DFT results

formula & symmetry & method & result \\
\hline
Y2RhB6 & Pbam & r2SCAN & unscreened plasma energy of free electrons 2.30 eV; least unscreened plasma energy over polarisations 2.08 eV; lowest plasmon 19.26 eV; sunlight absorbed by an opaque piece 54 %; daylight through a 10 nm film 29 %; width of hyperbolic range 0.00 eV \\
tetragonal Nb₄ZnB & P4/mcc, #124 & r2SCAN & unscreened plasma energy of free electrons 3.40 eV; least unscreened plasma energy over polarisations 3.12 eV; lowest plasmon 19.52 eV; sunlight absorbed by an opaque piece 39 %; daylight through a 10 nm film 17 %; width of hyperbolic range 0.00 eV \\
rhombohedral Hf₄C₂Se & R3̄m, #166 & r2SCAN & unscreened plasma energy of free electrons 2.42 eV; least unscreened plasma energy over polarisations 1.07 eV; lowest plasmon 20.12 eV; sunlight absorbed by an opaque piece 51 %; daylight through a 10 nm film 35 %; width of hyperbolic range 0.11 eV \\
Sr4AgZn & P4/mmm & r2SCAN & unscreened plasma energy of free electrons 3.62 eV; least unscreened plasma energy over polarisations 3.46 eV; lowest plasmon 8.56 eV; plasmonic quality −ε1/ε2 at 633 nm 1.3; sunlight absorbed by an opaque piece 34 %; daylight through a 10 nm film 58 % \\
monoclinic Mg₂Ni₂In₃ & C2/m, #12 & r2SCAN & unscreened plasma energy of free electrons 5.16 eV; least unscreened plasma energy over polarisations 4.06 eV; lowest plasmon 12.58 eV; plasmonic quality −ε1/ε2 at 633 nm 0.22; sunlight absorbed by an opaque piece 37 %; daylight through a 10 nm film 22 % \\
tetragonal Hf₃In & I4/mmm, #139 & r2SCAN & unscreened plasma energy of free electrons 3.61 eV; least unscreened plasma energy over polarisations 2.29 eV; lowest plasmon 16.15 eV; sunlight absorbed by an opaque piece 43 %; daylight through a 10 nm film 20 %; width of hyperbolic range 0.00 eV \\
hexagonal Ba₃SrGa₃ & P6₃/mmc, #194 & r2SCAN & unscreened plasma energy of free electrons 1.97 eV; lowest plasmon 9.43 eV; sunlight absorbed by an opaque piece 50 %; daylight through a 10 nm film 26 %; width of hyperbolic range 0.00 eV; mean interband ε2 from 800 to 2500 nm 19 \\
tetragonal SrCrC & P4/nmm, #129 & r2SCAN+rVV10 & unscreened plasma energy of free electrons 2.17 eV; least unscreened plasma energy over polarisations 0.68 eV; lowest plasmon 10.89 eV; sunlight absorbed by an opaque piece 59 %; daylight through a 10 nm film 52 %; width of hyperbolic range 0.00 eV \\